Ge1 O6 Si1 Zr1 (P2, no. 3) by DFT-PBE -> formation energy per atom -2.54 eV per atom
Ba1 Nb2 O6 Sr1 (P4/mmm, no. 123) by SevenNet-l3i5 (machine-learned potential) -> C44 54.06 GPa, Voigt-Reuss-Hill Poisson ratio ν_VRH 0.311, longitudinal wave velocity of the polycrystalline aggregate 6.659 km s⁻¹, transverse wave speed cT in a polycrystalline solid 3.486 km s⁻¹, Debye temperature from elastic constants 481.4 K
Al2 In1 Mg2 O8 Sc1 (Pm, no. 6), under 3 GPa by DFT-PBE -> CBM effective mass 0.37 mₑ
Hg4SSe2Te (Amm2) by PBE+D3(BJ) (remark: doubtful: it includes the strain energy of another functional's geometry) -> formation energy per atom -0.16 eV per atom